[TASK] C-on-O substitutional defect near the amorphous SiO2/amorphous InGaZnO4 heterointerface, within non-crystalline InGaZnO4, 1.7 Å from interface no. 1 (remark: one site in one model; the glass itself may hold the carrier; includes a wider rearrangement of the stack; an unsure charge correction; its depth differs with its charge; the same calculation in HSE06 missed its lab check): transition level above valence band of amorphous InGaZnO4 (+6/+4) = 1.73 eV